DFT results

Task: estimate the optB88-vdW//rev-vdW-DF2 result for the dissociation of adsorbed O3 into O2* and O* on Ru(10-15) bearing 1.2 2,4-dimethylpentadienyl per nm² (1.69 nm² cell, dmpd: 2,4-dimethylpentadienyl) (remark: the same calculation in rev-vdW-DF2 missed its lab check on clean surfaces' barriers; no saddle was found on the path).
Answer: peak energy of the proposed reaction pathway with respect to the gaseous reactant -4.26 eV